First-principles data

| compound | symmetry | system | method | result |
|---|---|---|---|---|
| AgSrSi<sub>3</sub> | #107 | - | MACE-MPA-0 (machine-learned potential) | volume per atom 19.9 A^3/atom |
| Pt<sub>3</sub>Nb | #123 | in the MoPt<sub>3</sub> lattice | GGA-PBEsol | avg. NN distance r<sub>NN</sub> 2.742 angstrom; average Nb-site bond length (12 nearest neighbors) 2.747 angstrom |